Computed values

Compound	Space group	System	Functional	Remark	Electron effective mass [m_e]
Ge3ZrHf2O9	P4/mmm	-	LDA	doubtful	0.27
Si5GeN8	Pm	biaxially strained by +1.5% in the (001) plane	PBE	-	0.45
defect chalcopyrite ZnGa2S4	-	biaxially strained by -1% in the (001) plane	PBE	-	0.22
ZnSiO3	Cm	uniaxially strained by +1% along [001]	PBE+D3	-	0.31
ZrGeSi2O8	C2/m	biaxially strained by +1.6% in the (001) plane	r2SCAN	-	1.16
SrScCuS3	Cmcm	in the SrLuCuS3 lattice	AM05	-	0.74
Cd2Sc2InGaO8	C2/m	biaxially strained by -3% in the (010) plane	TASK	-	0.32
TiSi6C7	R3m	uniaxially strained by +1.5% along [0001]	rSCAN	-	1.05